First-principles data

Q: What does DD-PBE0 on HSE06 geometries give for an Al-site vacancy (V_Al) in theta-Al2O3 (charge -2, spin 1/2, on the Al site with 4 O at a mean 1.77 Å, about Cs symmetry, nucleus: Al with 6 O at 1.85 to 2.02 Å, 1.9 Å from the atom with the most spin, mean of 2 alike)?
A: The ²⁷Al CQ is 3.61 MHz and the spin-up minus spin-down electron count in the atom's Voronoi cell is -0.005 electrons.

Q: What does r2SCAN on HSE06 geometries give for P on Al's site in wurtzite AlN in P63mc (charge +1, spin 1/2, about Cs symmetry, nucleus: Al with 4 N at 1.87 to 1.93 Å, 3.18 Å from the atom with the most spin) (remark: this charge is never the stable one)?
A: The ²⁷Al CQ is 4.15 MHz and the spin-up minus spin-down electron count in the atom's Voronoi cell is 0.027 electrons.